Simulation summary

TaNb5As2P4 [Imm2], -2% biaxial strain in the (001) plane by PET-OMAD-S (machine-learned potential) → lowest optical phonon at the zone centre (negative if imaginary) 54.65 cm⁻¹
gamma-CuTi [P4/nmm, No. 129], biaxially strained by +3% in the (110) plane, cell otherwise fixed by DFT-r2SCAN → lowest optical phonon at the zone centre (negative if imaginary) 152.1 cm⁻¹
Ba2CuZn [R3m], at 3 GPa by DFT-PBEsol → lowest optical phonon at the zone centre (negative if imaginary) 58.62 cm⁻¹
Rh2Ti [Cmmm, No. 65] by DFT-r2SCAN → lowest optical phonon at the zone centre (negative if imaginary) 96.93 cm⁻¹